[optB88-vdW] AsTaF8 [Cmmm], at a pressure of 1.5 GPa (remark: doubtful: the result may have an error that comes from the set-up or the analysis): electron effective mass = 1.68 m0